First-principles data

crystal, space group, case, method, Drude plasma frequency [eV]
InNi₂Ti₂, "P4/mbm, #127", -, "r2SCAN+rVV10, from the optical spectrum", 3.55
Cd₂MgSr, "Cmcm, #63", "wavelength: 300, thickness: 10", "PBE, from the optical spectrum", 4.24
NbAuHg₂F₆, "P312, #149", -, "r2SCAN, from the optical spectrum", 5.25
PaB₁₂, "Fm-3m, #225", "wavelength: 633, thickness: 10", "r2SCAN, from the optical spectrum", 4.56